Computed values

We ran r2SCAN+rVV10 on Cl5 Rh1 Sr5 [#12] and found that its mean Bader charge on strontium atoms is 1.42 e, its mean Bader charge on rhodium atoms is -2.64 e and its mean Bader charge on chlorine atoms is -0.89 e.
We ran r2SCAN+rVV10 on As1 Cl2 Gd2 [#164] and found that its N_5d(EF) of Gd in states/(eV·Gd atom) is 0.56, its N_4f(EF) of Gd in states/(eV·Gd atom) is 0.097, its N_4s(EF) of As in states/(eV·As atom) is 0.00, its N_4p(EF) of As in states/(eV·As atom) is 0.051 and its N_3p(EF) of Cl in states/(eV·Cl atom) is 0.038.